HISS run on H_i near the SiO2/Si0.5Ge0.5(001) interface, Si0.5Ge0.5 coherently strained to Si, within amorphous SiO2, 0.4 Å off interface 1, attached to 1 Si in charge state q = +1, to 1 Si in charge state q = -1 (remark: one site in one model; includes a wider rearrangement of the stack; the same calculation in HSE06 missed its lab check) finished: +1/-1 CTL relative to the Si0.5Ge0.5 VBM = 0.78 eV
HSE06 run on a Si dangling bond (backed by two Si and one O) near the interface of HfO2 on Si(001), 0.6 Å into the Si from interface 2, the lower (001) face of Si against HfO2, total charge +1, reaction: Si-H + H on an anion → bare Si + H2 (remark: one path at one site in one model; this method missed its lab check) finished: activation energy of the reverse reaction = 0.08 eV